Computed values

| Formula | Symmetry | System | measured | Theory | Remark | Result |
|---|---|---|---|---|---|---|
| Sb2Se2Te | R3m, No. 160 | two-dimensional (2D) nanosheet, 1 layer thick | - | HSE06@PBE | - | computed band gap 1.07 eV |
| Pt2AuAg | C2/m | (010) surface, 7.0 Å film | - | GGA-PBEsol | - | mean nearest-neighbour distance 2.691 Å; film thickness (nucleus to nucleus) 5.663 Å; min. internuclear distance 2.594 Å |
| yttrium oxide (Y2O3) | R-3c, No. 167 | (0001) slab, film 7.6 angstroms in thickness | bulk Y2O3 (cubic, Ia-3): band gap = 5.6 eV | DFT-LDA | - | computed minimum direct energy gap 2.990 eV |
| ThFe2CSi | Cmcm, No. 63 | neutral thorium monovacancy (V_Th), 30-atom supercell | - | GGA-PBEsol | - | density of states N(E) averaged over approximately E_F ± 0.4 eV 0.853 states/eV per atom; spin polarisation in the vicinity of the Fermi level -3.57 %; total magnetization of the cell 0.927 μB; highest spin magnetic moment among all atomic sites 0.535 μB |
| aluminum niobate (AlNbO4) | Pbcn, No. 60 | (010) slab, film 11.3 angstroms in thickness | - | GGA-PBE | - | EA 4.06 eV |
| BiSbI6 | P312, No. 149 | two-dimensional (2D) nanosheet, 2 ML | - | PBE+D3(BJ) | - | VBM depth below vacuum 6.11 eV |
| Hf2RuNi | Fm-3m | (110) surface, 4.5 Å film | - | GGA-PBE | - | computed band gap 0.00 eV |
| Na2HCl | - | film with its surfaces parallel to the (11-20) planes, thickness ≈ 7 Å, indexed as {110} in the underlying cubic cell | - | HSEsol | - | computed minimum direct energy gap 4.273 eV |
| hafnium carbide (HfC) | - | film with its surfaces parallel to the (001) planes, thickness ≈ 12 Å, Nb substituted for the outermost Hf | - | GGA-PBE | - | density of states N(E) averaged over approximately E_F ± 0.2 eV 0.175 states/eV per atom |
| InGaSb2 | P1, No. 1 | zinc dopant on an indium site (Zn_In) (site 1 of 3), substituted fraction x = 1/6 | - | GGA-PBEsol | - | substitution energy E_sub 0.27 eV |
| Au3In | - | film with its surfaces parallel to the (100) planes, thickness ≈ 7 Å, Co substituted for the outermost Au | - | DFT-LDA | - | density of states N(E) averaged over approximately E_F ± 0.2 eV 1.685 states/eV per atom; spin polarisation in the vicinity of the Fermi level -72.20 %; highest spin magnetic moment among all atomic sites 1.720 μB |
| In2Al2P3As | Pmm2, No. 25 | zinc dopant on an aluminum site (Zn_Al) (next to 4 P), substituted fraction x = 1/8 | - | r²SCAN | - | computed largest spacing between adjacent energy levels near the Fermi level 1.694 eV; computed energy gap between occupied and unoccupied states 0.000 eV |
| ScYN2 | P4/mmm | (110) surface, 4.7 Å film | - | GGA-PBE | - | mean nearest-neighbour distance 2.195 Å; film thickness (nucleus to nucleus) 2.442 Å; min. internuclear distance 2.058 Å |
| MoNbS4 | P-6m2, No. 187 | ε_biaxial = -1.2%, strain plane (0001) | - | PBE+D3(BJ) | - | cell parameter a 3.187 Å; c-axis lattice parameter 12.00 Å |
| (100)-oriented Li4NiPdAs4 surface | C2/m, No. 12 | film 18.9 angstroms in thickness | - | PW91 | - | density of states N(E) averaged over approximately E_F ± 0.2 eV 0.202 states/eV per atom |
| WHf3Se8 | Pmm2, No. 25 | - | - | SCAN | doubtful: it includes the strain energy of another functional's geometry | heat of formation -1.01 eV atom⁻¹ |
| WFeCo2Sb2 | Pmma, No. 51 | - | - | GGA-PBEsol | - | density of states N(E) averaged over approximately E_F ± 0.4 eV 1.074 states/eV per atom; spin polarisation in the vicinity of the Fermi level -32.37 %; highest spin magnetic moment among all atomic sites 2.362 μB |
| (10-11)-oriented ilmenite sodium niobate surface | - | film 8.9 angstroms in thickness | - | r²SCAN | - | EA 2.52 eV |
| lithium thiophosphate (Li3PS4) | I-42m, No. 121 | (100) slab, film 8.4 angstroms in thickness | - | HSE06@PBE | - | computed band gap 3.03 eV |
| L21 Ru2FeSi | - | - | - | PET-OMat-S (machine-learned potential) | - | V/N 12.9 Å³/atom |
| θ-Al2O3 | C2/m | (001) surface, 16.4 Å film | Al2O3 (phase not stated): electron affinity = 1 eV | PBE+D3(BJ) | - | EA 3.89 eV |
| ruthenium dioxide (RuO2) | I41/amd, No. 141 | antimony dopant on a ruthenium site (Sb_Ru), doped with 10% antimony | - | DFT-LDA | - | density of states N(E) averaged over approximately E_F ± 0.4 eV 0.619 states/eV per atom |
| (100)-oriented CoNiAl2 surface | P21, No. 4 | film 13.8 angstroms in thickness | - | MACE-MPA-0 (machine-learned potential) | - | surface energy γ 1.92 J/m² |
| (10-10)-oriented InGa2Al3Sb6 surface | P31m, No. 157 | film 6.7 angstroms in thickness | - | GGA-PBE | - | mean nearest-neighbour distance 2.688 Å; film thickness (nucleus to nucleus) 5.173 Å; min. internuclear distance 2.646 Å |
| ScTaO4 | Cmc21 | - | - | DFT-LDA | doubtful | hole effective mass m_h* harmonically averaged over directions 1.481 m_e |
| Ta2NbGe4Si2 | - | film with its surfaces parallel to the (001) planes, roughly 13 angstroms thick, using the ordered phase's crystallographic axes, outermost germanium atoms replaced by vanadium | - | GGA-PBEsol | - | vacuum work function 5.08 eV |
| TaW3S6Te2 | P3m1, No. 156 | neutral tellurium monovacancy (V_Te) (next to 3 W), relative to the pure elements, supercell of 36 atoms | - | GGA-PBE | doubtful: it includes the strain energy of another functional's geometry | formation energy E_f 0.55 eV |
| dicobalt silicide (Co2Si) | Pnma, No. 62 | - | - | GGA-PBE | - | density of states N(E) averaged over approximately E_F ± 0.4 eV 0.981 states/eV per atom; spin polarisation in the vicinity of the Fermi level -7.70 %; highest spin magnetic moment among all atomic sites 0.400 μB |
| PdCu7 | Pmmm, No. 47 | - | - | MACE-MPA-0 (machine-learned potential) | - | G_H 50.68 GPa; isotropic Young's modulus in the Voigt–Reuss–Hill (VRH) scheme 135.4 GPa; isotropic Poisson ratio (VRH) 0.336 |
| In4GaSb5 | Imm2, No. 44 | - | - | PET-OMAD-S (machine-learned potential) | - | G_H 20.47 GPa; isotropic Young's modulus in the Voigt–Reuss–Hill (VRH) scheme 52.70 GPa; highest zone-center phonon frequency of the computed cell 197.3 cm⁻¹ |
| (11-20)-oriented TiSiC2 surface | P63mc, No. 186 | film 8.1 angstroms in thickness | - | GGA-PBE | - | mean nearest-neighbour distance 1.889 Å; film thickness (nucleus to nucleus) 6.718 Å; min. internuclear distance 1.801 Å |
| (100)-oriented HfTiGeSi3 surface | C2, No. 5 | film 8.6 angstroms in thickness | - | GGA-PBE | doubtful: it includes the strain energy of another functional's geometry | surface energy γ 1.61 J/m² |